1. unimolecular decomposition of CH2F(g) to CH2(g) and F(g): PBE0-D3(BJ)//ωB97X-D3(BJ) (remark: not checked against measurements) BDE(0 K) 5.12 eV